Computed values

1. gas-phase dissociative electron attachment e⁻ + GaMe2(OEt) → GaMe(OEt)⁻ + CH3: ωB97M-V//ωB97X-D3(BJ) (remark: not checked against measurements) thermodynamic threshold energy at 0 K 1.71 eV
2. a free-standing (100) film of 8 cation layers cut from tetragonal (P42/nmc) ZrO2, indexed on a 3.6 × 3.6 × 5.2 Å cell, with 3 NH3 taken up on each face per 37 Å² cell: r²SCAN+rVV10 (remark: not checked against measurements) distance between cation planes 1 and 2, counting inward from the surface (average of top and bottom faces) 1.526 Å, distance between cation planes 2 and 3, counting inward from the surface (average of top and bottom faces) 1.994 Å, distance between cation planes 3 and 4, counting inward from the surface (average of top and bottom faces) 1.685 Å, distance between cation planes 4 and 5, counting inward from the surface (average of top and bottom faces) 1.901 Å
3. CaCu$_{5}$ (space group P6/mmm), no grain boundaries, completely diffuse surface scattering, orientation average: RPBE + a Boltzmann size-effect model (remark: not checked against measurements; its bulk resistivity comes from a calculation that missed its lab check) line resistivity at 295 K (5 nm CD, aspect ratio 1) 29.0 micro-ohm cm, line resistivity at 295 K (10 nm CD, aspect ratio 1) 17.7 micro-ohm cm, line resistivity at 295 K (20 nm CD, aspect ratio 1) 11.9 micro-ohm cm, line resistivity at 295 K (50 nm CD, aspect ratio 1) 8.42 micro-ohm cm
4. gaseous RuH2Cl, name: chlorodihydridoruthenium: ωB97M-V//ωB97X-D3(BJ) Ru 4d weight in the excess-electron MO of the relaxed anion 69 %, Ru 5s weight in the excess-electron MO of the relaxed anion 24 %, Cl 3p weight in the excess-electron MO of the relaxed anion 5 %, excess-electron orbital RMS radius (optimised anion) 1.5 Å
5. NiCl$_{2}$(10$\bar{1}$4) surface with one added formula unit of NiCl$_{2}$, reaction Ni* + 2 Cl* + NH3(g) → NiCl2(NH3)(g) at the added Ni atom (originally bonded to 4 Cl), simulation cell with a 1.44 nm² cross-section parallel to the surface: RPBE//r²SCAN+rVV10 (remark: not checked against measurements; its electronic state is in doubt) ΔE$_{rxn}$ per atom removed (overall reaction) -0.62 eV
6. Ru$_{2}$Al$_{3}$ (space group I4/mmm), Cl replacing Al, Al site, Wyckoff 4e: DFT-r2SCAN point-defect relaxation volume from a 245-site supercell calculation 2.5 Å3, nearest defect atom–Ru distance 2.32 Å, off-center displacement of the Cl defect atom 0.25 Å, Bader charge on the Cl point-defect atom -0.70 e
7. H_i in amorphous InGaZnO$_{4}$ generated with a cooling rate of 270 K/ps, 168-atom model no. 3: DFT-r2SCAN (remark: a learned potential made the glass; not checked against measurements; the RPA puts such levels lower in energy) (+1/-1) CTL below the CBM (minimum-energy site for each charge, hydridic H only at -1) -1.15 eV
8. AlN (aluminum nitride), Ba replacing Al, charge state -1, free-carrier scattering neglected, defect concentration 1 × 10²⁰ cm⁻³, T = 300 K, RTA: PBEsol (partly with r²SCAN force constants) + T-matrix and Boltzmann transport (remark: the same calculation in r2SCAN missed its lab check on dopants that give free carriers; the defect's scattering is probably a little low; from a small supercell, whose images affect the defect strongly) ν at 50% cumulative κ$_{L}$ 6.5 THz, phonon mean free path ℓ at which the normalised accumulated κ is 50% 45 nm
9. B-substituted wurtzite Al$_{0.67}$Sc$_{0.33}$N (8.33% cation-site substitution), stress-free, Al$_{28}$Sc$_{16}$B$_{4}$N$_{48}$ SQS supercell, one configuration, monodomain: r²SCAN+rVV10 clamped-ion piezoelectric constant e33 -0.44 C m⁻², internal-relaxation part of the piezoelectric stress coefficient e33 2.59 C m⁻², clamped-ion C33 374 GPa
10. amorphous In-Ga-Zn oxide (In:Ga:Zn = 3:1:2), O atom (bonded to 2 In, 1 Ga and 1 Zn; 3.84 Å from the defect) at an O vacancy (charge +2; the missing O was bonded to 3 In and 1 Ga; nearest metals Ga at 2.2 Å, In at 2.3 Å, In at 2.4 Å, In at 2.5 Å and Zn at 3.2 Å): HSE06 on r²SCAN geometries (remark: such values missed their lab check; a learned potential made the glass) nuclear quadrupole coupling constant C_Q of ¹⁷O -2.19 MHz
11. gas-phase reaction between CuCl and SiCl$_{2}$ yielding the insertion product Cu(SiCl$_{3}$): r²SCAN-D4//ωB97X-D3(BJ) (remark: the same calculation in ωB97M-V missed its lab check on transition metals' reaction enthalpies) enthalpy of reaction at 298 K -206.6 kJ mol⁻¹
12. IrCuB (space group Fdd2), at the r2SCAN equilibrium geometry, lattice constants ordered c < a < b: DFT-HSE06 specific Sharvin conductance, (111) plane 0.168 ×10¹⁵ S/m²